Computed values

1. Al3Au8Y3 (C2/m, no. 12): r²SCAN calculated bandgap 0.00 eV
2. Na2RaCl4 (Cmcm): HSE06 calculated bandgap 6.33 eV